First-principles data

According to LAK on r²SCAN geometries, an O atom (bonded to 2 Ga and 1 Zn; 3.29 Å from the defect) at an O vacancy holding two H (charge +2; as one H on metal and a hydroxyl; the missing O was bonded to 1 Ga and 2 Zn; nearest metals Ga at 1.8 Å, Zn at 2.5 Å, Zn at 2.8 Å, In at 3.1 Å and Ga at 3.7 Å) in reduced-density amorphous InGaZnO<sub>4</sub> (ρ = 4.75 g cm⁻³) (remark: such values missed their lab check; a learned potential made the glass) has a C_Q(¹⁷O) of 3.88 MHz.